[HSE06 on r²SCAN geometries] amorphous InGaZnO4 cooled from the melt at 270 K/ps, In atom (with a share of the trapped electrons; neighbours O at 2.08, 2.10 and 2.23 Å; nearest metal Zn at 2.66 Å; 1.57 Å from the defect) at an O vacancy holding one H (charge -1; as H on metal; the missing O was bonded to 1 In and 3 Zn; nearest metals In at 1.6 Å, In at 1.8 Å, Zn at 2.0 Å, Zn at 3.6 Å and In at 3.9 Å) (remark: such values missed their lab check, which had only other elements; a learned potential made the glass; metals trap two of the electrons, and in HSE06 such forms are almost never as stable as charge +1; includes a lasting rearrangement of the glass): quadrupole coupling constant C_Q of ¹¹⁵In = 346 MHz, quadrupolar asymmetry parameter η_Q = 0.88